W3MoS4Se4 in Pmm2, No. 25, neutral antisite Se on the S sublattice (site 1 of 2), cell size N_atoms = 24 | DFT-HSE06 (remark: doubtful: the step to a band edge, which was taken from another method's bands, may not hold here) | theoretical widest DOS gap near the Fermi level EF: 1.323 eV | theoretical energy gap between occupied and unoccupied states: 1.323 eV
CoNiSi (110) surface in F-43m, No. 216, d_slab = 5.7 Å | DFT-PBE | theoretical band-gap energy: 0.0 eV
Mg2SnBr6 in C2/m, sheet, 2 layers | HSE06@PBE | theoretical lowest direct band-gap energy E_dir: 3.940 eV
double perovskite LiBa2ReO6 in Fm-3m, No. 225 | HSE06@PBE | theoretical lowest direct band-gap energy E_dir: 3.594 eV
In4Sb3As in P3m1, No. 156, Ru dopant on an In site (site 4 of 4), 1 of 16 replaced | DFT-PBEsol | unit cell dimension a: 4.508 angstrom | length of lattice vector c: 14.76 angstrom | mean dopant–neighbour distance over the 4 closest atoms: 2.486 angstrom | atomic volume change ΔΩ/Ω0: -1.617 %
AlGaSb2 in P-4m2, No. 115 | PET-OMAD-S (machine-learned potential) | cell volume per atom: 29 Å3/atom
Te2Se in P1, No. 1 | DFT-PBE | cell volume per atom: 32 Å3/atom
In6P5As in C222, No. 21, neutral In monovacancy (next to 4 P), cell size N_atoms = 24 | DFT-PBEsol | theoretical energy gap between occupied and unoccupied states: 0.000 eV
zinc-blende SnGe | PBE+D3(BJ) | cell volume per atom: 29 Å3/atom
Zr3Al (111) surface in Pm-3m, No. 221, d_slab = 10.1 Å | DFT-PBEsol | mean density of states in a window of roughly ±0.2 eV centred on EF: 1.492 states/eV per atom
NiFe (10-11) surface in R-3m, No. 166, d_slab = 6.4 Å | DFT-r2SCAN | total magnetic moment per atom: 1.8 Bohr magnetons per atom
chalcopyrite LiInTe2 (110) surface in I-42d, No. 122, d_slab = 9.2 Å | DFT-PBE | mean distance to the closest neighbouring atom: 2.748 angstrom | distance between the top and bottom atomic planes of the slab: 7.670 angstrom | minimum atomic pair distance r_min: 2.677 angstrom
Bi3Te2Se in P3m1, No. 156, neutral Bi monovacancy (site 2 of 6), 36-atom host supercell, chemical potentials taken from the elemental phases | PBE+D3(BJ) | formation energy E_f: 1.9 eV
AsP in R3m, No. 160 | DFT-PBEsol | formation enthalpy: 0.0 eV atom⁻¹
B2 ScAg in Pm-3m, (110) surface, 12.2 Å film | PW91 | work function φ: 3.1 eV
antifluorite K2S | DFT-PBE | unit cell dimension a: 7.467 angstrom | D_calc: 1.759 g/cm3 | mean distance to the closest neighbouring atom: 3.233 angstrom | average distance from S to its 8 nearest neighbors: 3.233 angstrom; vs experimental value: a = 7.406 Å (anti-fluorite, 298 K), density 1.805 g/cm³ (C1 (antifluorite))
HfSn2SSe5 in Cm, No. 8, ultrathin sheet, layer count 1 | PBE+D3(BJ) | theoretical lowest direct band-gap energy E_dir: 0.838 eV
ScIn3Te4, film, in (100) orientation,, ~8 Å thick, outermost Te replaced by Se | DFT (LDA) | ionization potential: 5.7 eV
AlN (10-10) surface, d_slab = 10.8 Å | DFT-PBEsol (remark: doubtful: it includes the strain energy of another functional's geometry) | γ_surf: 2.3 J m⁻²
RbCuBr3 in Pbcn | DFT-PBEsol (remark: not the ground state) | total magnetic moment per atom: 0.2 Bohr magnetons per atom
HfSn3O8 in Pmmm, No. 47, Fe dopant on a Sn site (site 2 of 3), 1 of 6 replaced | DFT-r2SCAN | substitutional energy: 2.7 eV
Sn3SSe5 in Cm, No. 8, ultrathin sheet, layer count 1 | DFT (LDA) (remark: doubtful) | electron affinity (EA): 5.4 eV
B27 TiSi (100) surface, d_slab = 13.1 Å | DFT-PBEsol (remark: doubtful: it includes the strain energy of another functional's geometry) | γ_surf: 2.5 J m⁻²
CrB-type NiB (001) surface, d_slab = 8.9 Å | r2SCAN+rVV10 | mean density of states in a window of roughly ±0.2 eV centred on EF: 0.288 states/eV per atom